Simulation summary

| Crystal | Space group | Case | Functional | Remark | Result |
|---|---|---|---|---|---|
| Sn6Ge2Te5Se3 | Immm | - | PET-OMAD-S (machine-learned potential) | - | V/N 28.0 Å3/atom |
| La3YSc4Pt8 | I4/mmm | - | GGA-PBEsol | - | near-Fermi-level density of states (DOS, window half-width ≈ 0.4 eV) 0.739 states/eV per atom |
| zirconium monogermanide | Pnma | - | N12 | doubtful: the average over energy may be far from the value at the Fermi level itself, and can even change the other way | near-Fermi-level density of states (DOS, window half-width ≈ 0.4 eV) 0.327 states/eV per atom |
| ordered Mg0.5Zn0.5Te | Pna21 | (010) slab, slab thickness = 17.7 Å | r²SCAN+D3(BJ)-ATM | - | surface energy σ 0.39 J m-2 |